Simulation summary

When strained Si:Ga (N_Ga = 4×10¹⁴ cm⁻³, ε = +0.32%) is calculated with effective-mass theory with HSE06 parameters and dopant level (remark: the next with an even envelope), the spacing to the next energy level is 23.2 meV.

When InP containing 1.2×10¹⁵ cadmium atoms per cm³ and subjected to +0.52% strain is calculated with effective-mass theory with HSE06 parameters and dopant level (remark: the next with an even envelope), the spacing to the next energy level is 25.2 meV.

When InP containing 1×10¹⁵ zinc atoms per cm³ and subjected to +0.6% strain is calculated with effective-mass theory with HSE06 parameters and dopant level (remark: the next with an even envelope), the spacing to the next energy level is 27.5 meV.